First-principles data

Crystal; Space group; Case; Method; Remark; Result
PdCuMg2; P4/mmm, no. 123; -; PBEsol; -; average volume per atom 15.3 Å3/atom
CaPdAlSi2; I-4m2; +3.6% biaxial strain in the (100) plane; HSE06; -; "density of states N(E) averaged over approximately EF ± 0.2 eV 0.175 states/eV per atom; strain-induced change in total energy 28.83 meV per atom; mean in-plane stress (negative in compression) 6.761 GPa"
Cs5CuO2Te; P4/mmm; -; PBEsol+U; doubtful; harmonic mean of the directional hole effective masses 1.786 m₀
NaCdPO4; I-4, no. 82; -3% isotropic strain within the (100) plane; r2SCAN; -; "strain-induced change in total energy 6.390 meV per atom; mean in-plane stress (negative in compression) -2.280 GPa"
TaRuRhGa; F-43m, no. 216; at the lattice parameters of ZrRuRhGa; WC; -; "density of states N(E) averaged over approximately EF ± 0.2 eV 0.993 states/eV per atom; Fermi velocity averaged over the Fermi surface 2.300 10⁵ m/s"
ZrSn; P4/mmm; -; LDA; doubtful; Fermi velocity averaged over the Fermi surface 5.033 10⁵ m/s
ordered K2Se0.5Te0.5; R-3m, no. 166; -; PBEsol; -; bulk modulus B0 16 GPa
BaAu2BAs; I4mm, no. 107; -; optB86b-vdW; -; density of states N(E) averaged over approximately EF ± 0.2 eV 0.313 states/eV per atom
ZrTiV2Si2; P4mm, no. 99; at the lattice parameters of ZrTiTa2Si2; PBEsol; without LO-TO splitting; highest optical phonon frequency at Γ 346 cm⁻¹
Sn3Mg3S5Te; P3m1, no. 156; -; PBEsol; -; average volume per atom 27.7 Å3/atom
Sr2ZnMoO6; I4/m; -; r2SCAN; -; formation energy -2.59 eV per atom
B2 PtAl; Pm-3m, no. 221; -; HSE06; -; density of states N(E) averaged over approximately EF ± 0.4 eV 0.272 states/eV per atom